First-principles data

Within rev-vdW-DF2, RuCp2 adsorbed on Ru(10-15) precovered with 11.8 H per nm² (slab cell with a surface area of 1.69 nm²) (remark: an adsorbate's ring lies on the surface, and has nearly left its metal) is found to have an adsorbate net charge from Bader charge analysis of -0.35 e, a ΔΦ_ads of -1.13 eV and an upper end of the adsorbate's harmonic vibrational spectrum of 3139 cm-1.

EtSH adsorbed on α-quartz SiO2(0001) with 9.7 F per nm² (associative (non-dissociative) adsorption at 0.70 nm⁻²) was studied in r2SCAN+rVV10, where its Q_Bader(adsorbate), net equals 0.04 e and its vacuum energy level shift on adsorption equals -0.19 eV.

CF4 adsorbed on aminated monoclinic HfO2(001), with 3.8 bridging NH2 and 3.8 bridging OH per nm² (coverage 0.95 per nm², intact) was studied in r2SCAN+rVV10 (remark: the surface is metastable, as it has a lower form), where its Q_Bader(adsorbate), net equals -0.03 e and its vacuum energy level shift on adsorption equals -0.07 eV.

NH2(ads) on CH2CHCH2-precovered Ir(111) with a CH2CHCH2 areal density of 1.9 × 10^14 cm⁻² (slab cell with a surface area of 1.03 nm²) was studied in rev-vdW-DF2, where its adsorbate net charge from Bader charge analysis equals -0.23 e, its ΔΦ_ads equals -0.37 eV and its upper end of the adsorbate's harmonic vibrational spectrum equals 3420 cm-1.